DFT results

Task: estimate the r2SCAN result for CuPd3Mg2 in P-3m1, no. 164.
Answer: closest Mg–Pd contact distance 2.61 Å and closest Pd–Cu contact distance 2.67 Å

Task: estimate the r2SCAN+rVV10 result for anti-Ruddlesden-Popper Sr4Sb2O.
Answer: Pugh's ratio B/G 1.47, longitudinal sound velocity 4.31 km/s, transverse speed of sound 2.58 km/s, average acoustic velocity 2.85 km/s, Debye temperature θD 273 K and κ_min 0.54 W/(m·K)